r2SCAN-D4//ωB97X-D3(BJ) run on homogeneous gas reaction in which Pt(CH3)2(CO)2 oxidatively adds HCl to afford PtH(CH3)2Cl(CO)2 (remark: the same calculation in ωB97M-V missed its lab check on activation energies) finished: ΔH‡ (298 K, singlet path, vs. separated reactants) = 139.0 kJ/mol
DD-PBE0 + transition-state theory with r2SCAN prefactors run on an O vacancy in amorphous In-Zn oxide (In:Zn = 2:1), 168-atom sample no. 8 (remark: a learned potential made the glass; not checked against measurements; the highest saddle's energy is only estimated; corrected for the glass's own relaxation) finished: log₁₀(D / cm² s⁻¹) in charge state +2 at 100 °C = -21.8, log₁₀(D / cm² s⁻¹) in charge state +2 at 200 °C = -17.0, log₁₀(D / cm² s⁻¹) in charge state +2 at 300 °C = -13.9, log₁₀(D / cm² s⁻¹) in charge state +2 at 400 °C = -11.8
RPBE//rev-vdW-DF2 run on NH3* + F* → NH2* + HF* on Mo(110) predosed to 7.1 F per nm², slab area 1.12 × 10⁻¹⁴ cm² per cell (remark: not checked against measurements; the layer rearranges into a higher form than its reference, and a lower one may exist; an adsorbed state may be short-lived) finished: ΔEr (each adsorbed species calculated separately) = 0.83 eV
B2GP-PLYP-D3(BJ)//ωB97X-D3(BJ) run on gas-phase dissociative electron attachment e⁻ + EtPO3H2 → CH2P(O)(OH)2⁻ + CH3, parent molecule: ethylphosphonic acid (remark: not checked against measurements) finished: thermodynamic energy threshold E_thr at 0 K = 1.98 eV